First-principles data

SevenNet-0 (machine-learned potential) predicts that intermetallic Ni<sub>3</sub>Al<sub>2</sub>Bi (No. 187) has a bulk modulus of 112 GPa.